{"formula": "Ta2Ge", "sg": "No. 140", "xc": "PBEsol", "volume [Å³ per atom]": 16.5}
{"formula": "Rh2Ag2Cu10TaAl", "sg": "No. 42", "xc": "PET-OMAD-S (machine-learned potential)", "volume [Å³ per atom]": 12.9}
{"formula": "NbS2H", "sg": "No. 160", "xc": "rev-vdW-DF2", "volume [Å³ per atom]": 14.9}
{"formula": "RuBiPb", "sg": "No. 43", "xc": "WC", "volume [Å³ per atom]": 24.4}
{"formula": "Zn4SiGe3As8", "sg": "No. 5", "xc": "PBEsol", "volume [Å³ per atom]": 22.3}
{"formula": "Lu6AsS4", "sg": "No. 63", "xc": "PET-OMAD-S (machine-learned potential)", "volume [Å³ per atom]": 19.9}
{"formula": "Fe2Pd3Ni", "sg": "No. 12", "xc": "r2SCAN", "volume [Å³ per atom]": 13.5}
{"formula": "Ru4Ni3", "sg": "No. 12", "xc": "r2SCAN", "volume [Å³ per atom]": 12.3}